An In substitutional on Cd (In_Cd) (site 4 of 6) in monoclinic Cd2STe (Pm, #6) (substituted fraction x = 1/12) was studied in r2SCAN meta-GGA, where its lattice parameter a equals 7.628 Å, its unit-cell edge length b equals 4.408 Å, its c-axis length equals 10.89 Å, its average distance from the impurity site to the 4 nearest atoms equals 2.777 Å and its lattice volume change on a per-atom basis equals 1.210 %.
A P substitutional on O (P_O) (5-fold site) in palmierite-type Sr3V2O8 (substituted fraction x = 1/32) was studied in DFT (PBEsol), where its energy of substitution equals 6.34 eV.
A free-standing 2D crystal of Li2HfCl6 was studied in DFT-LDA, where its electron affinity χ equals 4.21 eV.
Within optB88-vdW, monoclinic WMoSSe3 (P2/m, #10) (remark: doubtful) is found to have a conduction-band effective mass of 0.62 m_0.
monoclinic In2BiO5 (C2/c, #15) was studied in HSEsol+SOC (remark: doubtful: the cells may differ in a second way, such as a distortion that only some of them made, so their differences needn't come from the stated change), where its theoretical energy band gap equals 0.00 eV.
The (0001) surface of Pd3In (P63/mmc) (15.9 Å film) was studied in rev-vdW-DF2, where its work function equals 5.06 eV.
orthorhombic Sn6PbGeSi4 (C222, #21) was studied in PBEsol+D3, where its electronic DOS in a window of about ±0.4 eV centered on the Fermi energy equals 0.080 states/eV per atom.
A (110)-oriented surface of tetragonal Mn3Ni2 (P4/mmm, #123) (slab thickness = 7.8 Å) was studied in r2SCAN+rVV10, where its electronic DOS in a window of about ±0.2 eV centered on the Fermi energy equals 0.607 states/eV per atom and its largest atomic spin magnetic moment equals 4.311 μ_B.
A (101)-oriented surface of tetragonal ScMo2Al4 (I4/mmm, #139) (slab thickness = 16.5 Å) was studied in PET-OMAD-S (machine-learned potential), where its surface energy γ equals 1.94 J m⁻².
The (001) surface of YCoAl2 (Cmcm) (3.5 Å film) was studied in WC (remark: doubtful), where its electronic DOS in a window of about ±0.2 eV centered on the Fermi energy equals 0.982 states/eV per atom.
A neutral S-on-As antisite defect (S_As) in cubic NiAsS (P213, #198) (relative to the pure elements, supercell of 24 atoms) was studied in DFT (PBEsol), where its E_form equals 0.25 eV.
orthorhombic Si3C2Ge (Pmn21, #31) was studied in r2SCAN meta-GGA, where its volume equals 12.8 A^3/atom.
A (010)-oriented surface of orthorhombic AgSnInSe3 (Cmcm, #63) (slab thickness = 13.4 Å) was studied in DFT (PBEsol), where its E_vac − E_VBM equals 4.92 eV.
Within MACE-MPA-0 (machine-learned potential), the (11-20) surface of BaPdSbO6 (P312) (10.5 Å film) is found to have a surface energy γ of 0.85 J m⁻².
A P substitutional on O (P_O) (6-fold site) in orthorhombic Ca2Ga2O5 (Ima2, #46) (substituted fraction x = 1/20) was studied in PBEsol+D3(BJ) (remark: doubtful), where its theoretical widest DOS gap near the Fermi level EF equals 0.629 eV.
An O substitutional on N (O_N) in rhombohedral TiZrCN (R3m, #160) (substituted fraction x = 1/7) was studied in DFT (PBEsol), where its electronic DOS in a window of about ±0.4 eV centered on the Fermi energy equals 0.299 states/eV per atom.
Experimentally, ZnTe (F-43m) has an electron mass of 0.12 m_e (average weighted mass). Within rVV10, rhombohedral ZnTe (R-3m, #166) is found to have a conduction-band effective mass of 0.11 m_0.
Within HSE06 hybrid DFT, trigonal GeTe (P3m1, #156) is found to have an electronic DOS in a window of about ±0.2 eV centered on the Fermi energy of 0.070 states/eV per atom.
Within r2SCAN meta-GGA, a (110)-oriented surface of tetragonal V8Co (I4/mmm, #139) (slab thickness = 18.5 Å) is found to have a mean nearest-neighbor separation of 2.502 Å, an extent of the slab's atomic coordinates along the surface normal of 16.39 Å and a shortest interatomic contact of 2.442 Å.
Within HSE06 hybrid DFT, a Sb substitutional on Se (Sb_Se) (site 1 of 3) in rhombohedral Cd7Se3Te4 (R3m, #160) (substituted fraction x = 1/9) (remark: doubtful: a missing or small moment may come from starting with too little spin, or none) is found to have a theoretical widest DOS gap near the Fermi level EF of 1.042 eV, a theoretical energy of the lowest unoccupied state relative to the highest occupied state of 0.000 eV, a total spin moment per cell of 0.000 μ_B and a largest atomic spin magnetic moment of 0.000 μ_B.
SnAs (R3m) was studied in rMS-RPBEl, where its electronic DOS in a window of about ±0.2 eV centered on the Fermi energy equals 0.052 states/eV per atom.
Within HSE06 hybrid DFT, a Lu substitutional on Sc (Lu_Sc) in trigonal ScZrSnC (P-3m1, #164) (substituted fraction x = 1/8) is found to have an energy of substitution of 0.34 eV.
Within LMBJ, a neutral missing Li atom (v_Li) (6-fold site) in rhombohedral Li4RuH6 (R-3c, #167) (supercell size: 44 atoms) is found to have a total spin moment per cell of 1 μ_B and a largest atomic spin magnetic moment of 0.419 μ_B.
orthorhombic MnB4O7 (Cmcm, #63) was studied in r2SCAN meta-GGA, where its lattice parameter a equals 10.89 Å, its unit-cell edge length b equals 6.643 Å and its c-axis length equals 5.195 Å.